Calculated properties

At the rev-vdW-DF2 level, IrF(ad) + H(ad) → Ir(ad) + HF(ad) on Ir(111) (remark: the saddle is only one stage's, and another may be higher; DFT didn't follow the whole path) shows a d_TS(Ir-F), breaking bond of 2.13 Å, a transition-state F–H distance for the bond being formed of 1.26 Å, a ν‡ (magnitude of the imaginary frequency, fixed slab) of 1027 cm^-1, a total net Bader charge of the adsorbed species in the TS geometry of -0.02 e and an E_ZPE(TS) − E_ZPE(IS) of -0.08 eV.